formula; symmetry; system; theory; remark; result
alpha-Al2O3; -; Ca_{Al}-Zn_{Al}, charge -1, spin 1/2, about C1 symmetry, nucleus: Al with 6 O at 1.82 to 1.97 Å, 1.97 Å from the atom with the most spin; HSE; the isotropic part lacks core polarization; "principal ²⁷Al hyperfine value (smallest in size) -14.9 MHz; principal ²⁷Al hyperfine value (middle in size) -16.1 MHz; principal ²⁷Al hyperfine value (largest in size) -17.1 MHz"
α-cristobalite SiO2(101) at a hydroxyl coverage of 4.9 nm⁻² (one OH per silanol Si); -; "reaction O-Sn(tBu)(NMe2)2* + H2O → O-Sn(tBu)(NMe2)(OH)* + HNMe2 (co-reactant's ligand exchange; following O-H* + Sn(tBu)(NMe2)3 → O-Sn(tBu)(NMe2)2* + HNMe2; the grafted Sn is bonded to one O of the surface), in-plane supercell area of 1.63 nm²"; RPBE//r2SCAN+rVV10; not checked against measurements; "adsorption energy before reaction (negative if bound) -0.28 eV; reaction energy (from the separated reactants to the separated products) -0.57 eV; reaction energy (from the separated reactants to the separated products, at the best site found) -0.78 eV; reaction energy (from the separated reactants to the adsorbed products, before desorption) -0.22 eV; desorption energy of the gaseous product -0.35 eV"
Pd2Si; P-62m, No. 189; Sn_{Si} defect, lowest-energy inequivalent site; r²SCAN; not checked against measurements; solution energy (against bulk Sn and bulk Si) 0.37 eV
c-In2O3; -; Mg_{In}-N_{O}, charge +2, spin 1, on the In site with 6 O at a mean 2.19 Å, about C1 symmetry, nucleus: In with 5 O at 2.10 to 2.18 Å and 1 N at 2.51 Å, 2.51 Å from the atom with the most spin; DD-PBE0 on HSE06 geometries; -; "quadrupole coupling eQVzz/h of ¹¹⁵In 200 MHz; net spin on the atom (in its Voronoi cell) 0.019 electrons"
bare WC(0001), ending in W; -; ordered monolayer of the carboxylic acid C13H26O2 (R-COOH → RCOO* + ½ H2, R = dodecyl), 3.9 × 10¹⁴ molecules/cm², 2 per cell; BEEF-vdW on rev-vdW-DF2 geometries; not checked against measurements; work function of the uncoated surface 5.11 eV
InN; -; Ti_{In} defect, q = +1, defect density 1×10²⁰ cm⁻³, without phonon-carrier scattering, orientational average; HSE06 (partly with r2SCAN force constants) + T-matrix and Boltzmann transport; "the same calculation in r2SCAN missed its lab check on dopants that give free carriers; the defect's scattering is probably a little low; from a small supercell, whose images affect the defect strongly"; "lattice thermal conductivity at 200 K 113 W/(m K); lattice thermal conductivity at 400 K 56.5 W/(m K); lattice thermal conductivity at 600 K 38.1 W/(m K)"
tetragonal (P42/nmc) ZrO2 with Sr on 3.12% of the cation sites, compensating vacancies on 1.56% of the O sites and uncompensated vacancies on 1.56% of the O sites; -; stress-free, one quasi-random Zr31SrO62 cell; r2SCAN+rVV10; not checked against measurements; "Hill bulk modulus 188 GPa; Hill shear modulus 69 GPa"
capacitor at V = 0 (film: wurtzite Al0.67Sc0.33N (0001), both electrodes: TiN (111) with Ti termination); -; 8 cation planes thick, ordered alloy with zigzag chains of the rarer cation, rock-salt TiN strained to fit the film, single domain, with Y in place of all the outermost cations at its top interface, polarized toward the top interface; PBEsol on r2SCAN+rVV10 geometries; "the same calculation in HSE06 missed its lab check; the electrode is strained by up to 5.6%; an interface reacted"; "electron barrier (interface that the polarization points away from) 0.58 eV; electron barrier (interface that the polarization points toward) 0.84 eV; hole barrier (interface that the polarization points away from) 2.30 eV; hole barrier (interface that the polarization points toward) 2.04 eV"